formula, system, theory, remark, thermochemical threshold energy at 0 K [eV]
O-loss channel forming MoH2⁻ in DEA to gaseous Mo(O)H2, -, ωB97M-V//ωB97X-D3(BJ), not checked against measurements, 5.33
gas-phase dissociative electron attachment e⁻ + SiH2(nBu) → SiH(nBu)⁻ + H, -, CCSD(T)//ωB97X-D3(BJ), not checked against measurements, 2.06
O-loss channel forming Co(OH)2⁻ in DEA to gaseous CoO(OH)2, -, r2SCAN-D4//ωB97X-D3(BJ), not checked against measurements, 2.10
Cl-loss channel forming CHF2⁻ in DEA to gaseous CHF2Cl, -, ωB97M-V//ωB97X-D3(BJ), not checked against measurements, 2.96
dissociative attachment of an electron to an isolated Re(NH2) molecule yielding NH2⁻ and atomic Re, -, CCSD(T)//ωB97X-D3(BJ), not checked against measurements, 1.77
the gas-phase dissociative electron attachment e⁻ + Si(CF3)2 → Si(CF3)⁻ + CF3, -, PBE0-D3(BJ)//ωB97X-D3(BJ), not checked against measurements, 0.83
the gas-phase ion-pair formation e⁻ + GaCl2(AsH3) → GaCl(AsH3)⁺ + Cl⁻ + e⁻, -, ωB97M-V//ωB97X-D3(BJ), not checked against measurements, 7.06
"ionizing electron–RuH2(CO) collision yielding a rearranged RuH2 cation, neutral CO and 2 free electrons in the gas phase", -, r2SCAN-D4//ωB97X-D3(BJ), not checked against measurements, 10.52
gas-phase dissociative electron attachment e⁻ + Si(iPr)4 → Si(iPr)3⁻ + iPr, -, r2SCAN-D4//ωB97X-D3(BJ), not checked against measurements, 2.16
gas-phase electron-impact dissociative ionization AlH2Br + e⁻ → Br⁺ + AlH2 + 2e⁻, -, B2GP-PLYP-D3(BJ)//ωB97X-D3(BJ), not checked against measurements, 16.07
gas-phase ion-pair formation e⁻ + Ta(NtBu) → Ta⁻ + NtBu⁺ (rearranged) + e⁻, -, CCSD(T)//ωB97X-D3(BJ), not checked against measurements; an atom's spin-orbit lowering may be too small, 12.08
gas-phase dissociative electron attachment e⁻ + SiH2(NEt2) → SiH(NEt2)⁻ + H, -, r2SCAN-D4//ωB97X-D3(BJ), not checked against measurements, 2.06
dissociative electron capture by Sb(CF3)3 in the gas phase giving Sb(CF3)2 + CF3⁻, -, B2GP-PLYP-D3(BJ)//ωB97X-D3(BJ), not checked against measurements, 0.58
gas-phase dissociative electron attachment e⁻ + PMe2(NCO) → PMe(NCO)⁻ + CH3, -, CCSD(T)//ωB97X-D3(BJ), not checked against measurements, 1.77
gas-phase dissociative electron attachment e⁻ + iPrOH → OiPr + H⁻, parent molecule: isopropanol, r2SCAN-D4//ωB97X-D3(BJ), not checked against measurements, 3.54
"gas-phase electron–CFClI2 collision process yielding the CFClI⁺ fragment ion, a neutral I atom and 2 free electrons", -, CCSD(T)//ωB97X-D3(BJ), -, 9.70